| compound | case | theory | remark | combined contribution of all rhodium atoms to the net spin magnetisation [electrons] | combined contribution of all silicon atoms to the net spin magnetisation [electrons] |
|---|---|---|---|---|---|
| Si (elemental silicon) | Rh_Si, q = 0, S = 1/2, approximately C_3v symmetry | PBEsol on HSE06 geometries | sensitive to the k-mesh | 0.16 | 0.84 |